Q: What does PBEsol on HSE06 geometries give for the point defect Ta_Si in zinc-blende SiGe (an ordered alloy, charge 0, spin 1/2, about D2d symmetry, nucleus: Ta with 4 Ge at 2.53 Å, part of the defect and with the most spin) (remark: transition-metal guests' couplings missed their lab check; the orbital term is left out, and may be large; the isotropic part lacks core polarization)?
A: The axial component b of the ¹⁸¹Ta hyperfine tensor (A∥ = A_iso + 2b) is -40.9 MHz.